Calculations on LaAlO₃(01-12) (R-3c)/AlP(100) (F-43m), coincidence cell 2 with r²SCAN+rVV10 yield a minimum atom–atom distance between film and substrate of 1.73 angstrom. With r²SCAN+rVV10, we obtain for I4/mmm In(110) on P4/mmm NbRu(101), fit 2 a W_sep of 2.46 J m⁻², a minimum atom–atom distance between film and substrate of 2.77 angstrom and a ΔΦ (film relative to the substrate) of -0.469 eV. Calculations on Cd(10-10) (P6₃/mmc)/Al₂O₃(100) (C2/m) with r²SCAN+rVV10 yield a minimum atom–atom distance between film and substrate of 2.84 angstrom and an interfacial dipole of 0.693 eV. Calculations on Cu₂HgGeS₄(110) (I-42m)/GeSb₂Te₄(0001) (R-3m) with r²SCAN+rVV10 yield a W_sep of 0.344 J m⁻², a minimum atom–atom distance between film and substrate of 2.52 angstrom and an interfacial dipole of 0.760 eV. Calculations on a BaS(100) (Fm-3m)/BaSnO₃(100) (Pm-3m) stack with r²SCAN+rVV10 with HSE06 band edges yield a VBO (film relative to the substrate) of 1.11 eV and a CBO (film relative to the substrate) of 1.59 eV. Calculations on a Mg(0001) (P6₃/mmc)/AlGa₃N₄(010) (Cm) [wurtzite (11-20)] Schottky contact with r²SCAN+rVV10 with HSE06 band edges (remark: this method failed a lab check: a barrier's change between two metals on one substrate) yield an n-type Schottky barrier of 1.60 eV and a p-type Schottky barrier of 2.13 eV. With r²SCAN+rVV10, we obtain for monolayer MoSe₂ in contact with Zr(10-10) (remark: the sheet didn't stay whole) an unrelaxed interfacial cleavage energy of 2.54 J m⁻², an interfacial separation d_int of 2.13 angstrom, a WF of the contact of 3.85 eV and a vacuum level change (sheet-covered minus bare surface) of 0.732 eV. With r²SCAN+rVV10 with HSE06 band edges, we obtain for I4/mmm RbAgO(100) on P63/mmc MoSe2(0001) a VBO (film relative to the substrate) of 0.322 eV and a CBO (film relative to the substrate) of 1.80 eV. Calculations on the phosphorene/Bi₂Te₂S vdW heterojunction with r²SCAN+rVV10 with HSE06 band edges (remark: this method failed a lab check: barrier for holes) yield a VBO (bottom layer relative to the top layer) of -0.282 eV. With r²SCAN, we obtain for full-Heusler ScAu₂Al a work of adhesion at the interface with Cu(111) calculated with the r2SCAN functional of 2.45 J m⁻². Calculations on Mg₂Si(111) (Fm-3m)/MgTe(10-10) (P6₃mc) with r²SCAN+rVV10 yield a W_sep of 0.793 J m⁻², a minimum atom–atom distance between film and substrate of 2.71 angstrom and an interfacial dipole of -1.32 eV. With r²SCAN+rVV10, we obtain for CaO(100) (Fm-3m)/BaNiO₃(10-10) (P6₃/mmc), coincidence cell 2 a W_sep of 0.510 J m⁻², a minimum atom–atom distance between film and substrate of 2.73 angstrom and an interfacial dipole of 0.819 eV. Calculations on As in Ni at 600 K with r²SCAN yield a free energy of grain boundary segregation of -0.663 eV, a segregation energy at the most favorable site of -0.843 eV and a solute misfit volume of 2.80 Å³. Calculations on WC-type NbN with r²SCAN yield a Wad on GaN(10−10) (r2SCAN) of 2.92 J m⁻² and a r2SCAN ratio of work of adhesion on GaN(10−10) to work of cohesion of 0.51. With r²SCAN+rVV10 with HSE06 band edges, we obtain for Mg(OH)2 on SnSb2Te4 a CBO (top layer relative to the bottom layer) of 3.37 eV. With HSE06 + SOC, we obtain for ZnS/AlP, coherently strained to (110)-oriented ZnS (remark: this method failed a lab check: barrier for electrons) a CBO (second layer relative to the first layer) of -0.581 eV. With r²SCAN+rVV10 with HSE06 band edges, we obtain for Fm-3m PbSe(111) on P6322 BaAl2O4(0001) a VBO (film relative to the substrate) of 2.97 eV and a CBO (film relative to the substrate) of -2.35 eV. With r²SCAN+rVV10 with HSE06 band edges, we obtain for a Mg(0001) (P6₃/mmc)/CaIn₂P₂(0001) (P6₃/mmc) Schottky contact (remark: this method failed a lab check: a barrier's change between two metals on one substrate) an n-type Schottky barrier of 0.948 eV and a p-type Schottky barrier of 0.193 eV. With r²SCAN+rVV10 with HSE06 band edges, we obtain for a Th(111) (Fm-3m)/CoF₂(100) (P4₂/mnm) Schottky contact (remark: this method failed a lab check: a barrier's change between two metals on one substrate) an n-type Schottky barrier of 1.75 eV and a p-type Schottky barrier of 3.22 eV. With r²SCAN+rVV10, we obtain for Li(110) (Im-3m)/Mo₅Si₃(101) (I4/mcm), coincidence cell 4 a W_sep of 2.32 J m⁻², a minimum atom–atom distance between film and substrate of 2.45 angstrom and a ΔΦ (film relative to the substrate) of -1.18 eV. Calculations on LaAlₓIn₁₋ₓO₃ (x = 0.5)/NaTaO₃, coherently strained to (001)-oriented NaTaO₃ with a dielectric-dependent hybrid + SOC yield a VBO (first layer relative to the second layer) of 0.302 eV, a calculated energy gap of the first layer of 6.50 eV and a calculated energy gap of the second layer of 4.48 eV. Calculations on the interface between a-CaO and GaN with r²SCAN with hybrid band edges (remark: a learned potential made the glass; this method failed a lab check: barrier for electrons) yield a conduction band offset (barrier for electrons) of 1.03 eV. Experimentally, the interface of GaN with CaO has a conduction band offset of 2.5 eV (CaO's edge is the higher, film, XPS). With r²SCAN+rVV10, we obtain for Fm-3m MgSe(100) on R-3m KPrTe2(0001) a W_sep of 0.194 J m⁻², a minimum atom–atom distance between film and substrate of 3.28 angstrom and an interfacial dipole of 0.614 eV. With r²SCAN+rVV10 with HSE06 band edges, we obtain for a Bi₂O₂Se(112) (I4/mmm)/MgF₂(101) (P4₂/mnm) stack, coincidence cell 2 a VBO (film relative to the substrate) of 5.13 eV and a CBO (film relative to the substrate) of -3.55 eV.